Crystal; Symmetry; Theory; Calculated band gap Eg [eV]
hafnium vanadium oxide HfV10O27; P1; HSE06 hybrid DFT; 3.12